Computed values

Crystal	Space group	Case	Functional	Remark	Result
orthorhombic potassium yttrium copper sulfide (KY2CuS4)	Cmcm	(1 3 0)-oriented surface, half a plane of Cu termination above K, from the bulk band edges	HSE06	-	electron affinity χ 2.94 eV
θ-alumina	-	Vac(O)-mediated Cl(O) diffusion, charge state +3	r²SCAN	this method missed its lab check	energy barrier to migration along [0 1 0] 2.41 eV
trigonal Sr3Se2S (10-11)	P-3m1	half a plane of Sr termination above Se, Sr and S, from the bulk band edges	r²SCAN+rVV10	-	ionisation energy 4.39 eV
trigonal calcium magnesium arsenide (CaMg2As2)	P-3m1	Co(Mg)	HSE06	-	(-/0) acceptor level above the valence band 1.27 eV; (-/0) acceptor level below the conduction band 0.64 eV
orthorhombic strontium yttrium sulfide (SrY2S4)	Cmcm	Zr(Y), at the chemical potential limit most favorable to the defect	r²SCAN+rVV10 with HSE06 band edges	further charges may be stable	defect formation energy E^f for a mid-gap Fermi level -0.60 eV
cubic Zn2Ge3O8 (1 0 0)	P4332	half a plane of Zn termination above Ge3O8, 2 Zn, Ge3O8, 2 Zn, Ge3O8 and 2 Zn, from the bulk band edges	r²SCAN	-	electron affinity χ 4.61 eV
monoclinic calcium pyrovanadate	C2/m	Ni(V)	r²SCAN with HSE06 band edges	-	number of unpaired electrons per defect of charge +2 3; number of unpaired electrons per defect of charge -2 3; number of unpaired electrons per defect of charge -3 2
triclinic barium vanadium oxide (BaV8O16)	P-1	(0 1 1)-oriented surface, 2 O termination above 2 V	r²SCAN	-	E_vac − EF 5.73 eV